1. PdAuSnSb (palladium gold tin antimonide), film with its surfaces parallel to the (11-20) planes, about 8 Å thick, with In for the outermost Sn: DFT-HSE06 density of states within about 0.2 eV of the Fermi level 0.365 states/eV per atom
2. Al3GaS4Se2 in No. 8: PET-OMat-S (machine-learned potential) bulk modulus 27 GPa
3. Hf2Ti6C5 (hafnium titanium carbide) in No. 8, neutral antisite Ti on the Hf sublattice (TiHf) (4-fold site), 26-atom cell: DFT-r2SCAN density of states within about 0.4 eV of the Fermi level 0.468 states/eV per atom
4. ordered HfGa0.5Al1.5 in No. 166, Zr dopant on a Hf site (ZrHf), 1 in 8: WC density of states within about 0.4 eV of the Fermi level 0.365 states/eV per atom
5. La-Pd-Zn-Al compound LaPd4ZnAl2 in No. 166, Ga dopant on a Zn site (GaZn), 1 in 4: OFR2 density of states within about 0.4 eV of the Fermi level 0.453 states/eV per atom
6. ε-Ti2N in P42/mnm, (110) surface, 10.4 Å film: DFT-PBEsol surface energy 2.7 J/m²
7. Ba-Pt-Zn compound BaPt2Zn2 in No. 139, neutral H interstitial (H_i), 25-atom cell: DFT-PBEsol density of states within about 0.4 eV of the Fermi level 0.365 states/eV per atom
8. MgCd3HgSeTe4 in No. 8: LAK (remark: doubtful: it includes the strain energy of another functional's geometry) energy of mixing from Cd4HgSeTe4 and Mg4HgSeTe4 in the Imm2 structure 5.714 meV/atom
9. La2AuAl6Ge4 in R-3m, (10-11) surface, 3.7 Å film: DFT-PBEsol surface energy 1.1 J/m²
10. K3NaCu2As2 (potassium sodium copper arsenide) in No. 6, neutral As-site vacancy (VAs) (9-fold site), 32-atom cell: DFT-HSE06 calculated widest gap near the Fermi level 0.750 eV, calculated gap between filled and empty levels 0.334 eV, net spin moment of the cell 1 μB, largest spin moment on one atom 0.064 μB
11. BaAg2Ge2 in I4/mmm, (100) surface, 9.1 Å film: DFT-r2SCAN surface energy 0.8 J/m²
12. TaV2 Laves phase in No. 227, Au dopant on a vanadium site (Au_V), 1 in 16: DFT-HSE06 density of states within about 0.4 eV of the Fermi level 0.413 states/eV per atom